crystal	system	theory	remark	segregation energy relative to a substitutional site in bulk Ru (negative = favorable segregation) [eV]
In at the Σ7 (21-30)[0001] symmetric tilt grain boundary in hcp Ru	substituting for Ru 1.1 Å from the boundary plane, one solute atom per 0.61 nm²	r2SCAN meta-GGA	this method missed its lab check	-0.93